DFT results

1. Co3 Pd2 Pt1, (100) film, around 11 Å in thickness, indices relative to the ordered structure's axes: HSE06 electron work function 4.59 eV
2. orthorhombic Hf1 Ni1 Si3 (space group Cmmm), (100) slab, 7.7 Å thick: HISS electron work function 4.60 eV